crystal, symmetry, system, method, remark, result
Pd2Ge, P31m, "Ag substituting for Ge (site 2 of 2), 1 in 9", r2SCAN meta-GGA, -, "unit cell dimension a 6.720 Å; unit cell dimension c 3.502 Å; ⟨dNN⟩ (dopant site, 9-fold coordination) 2.772 Å; volume change per atom 1.132 %"
(100) Ta2InSe2S2 surface, Imm2, 6.8 Å thick, HSE06 hybrid DFT, doubtful: the gap is so narrow that the bands may be crossed or inverted, calculated minimum direct band gap 0.056 eV
Hf2Ti3VN6, Pm, "neutral point defect Hf_{Ti} (site 2 of 3), 24-atom simulation cell", HSE06 hybrid DFT, -, electronic density of states near the Fermi level (within about 0.4 eV) 0.225 states/eV per atom; degree of spin polarisation around EF -16.07 %; total spin moment per cell 4.888 Bohr magnetons; maximum site-projected spin moment 2.046 Bohr magnetons
WMoSSe3, Pm, -, PET-MAD-S 1.6+D3(BJ) (machine-learned potential), -, formation energy from the elements -0.8 eV per atom
AuAg5, P4/mmm, -, r2SCAN meta-GGA, -, volume per atom 17 Å³ per atom
Ir, -, "(0001)-oriented film, thickness ~13 Å, Ru replacing the outermost Ir atoms", TASK, -, electronic density of states near the Fermi level (within about 0.2 eV) 1.040 states/eV per atom
La2Pd6BSn, C2/m, -, r2SCAN+D3(BJ)+SOC, -, electronic density of states near the Fermi level (within about 0.4 eV) 0.462 states/eV per atom
TaMoN, Cm, -, BEEF-vdW, -, electronic density of states near the Fermi level (within about 0.4 eV) 0.584 states/eV per atom